DFT results

[r2SCAN+rVV10//rev-vdW-DF2] dissociation of adsorbed RhCl3 into adsorbed RhCl2 and Cl on C2H5-precovered Rh(111) (5.0 C2H5 per nm²), surface cell area 1.01 nm² (remark: the same calculation in rev-vdW-DF2 missed its lab check on clean surfaces' barriers; no saddle, and the path may rise further; the slab's lower magnetic state isn't used): E_max(proposed path) − E(gas-phase reactant) = -3.97 eV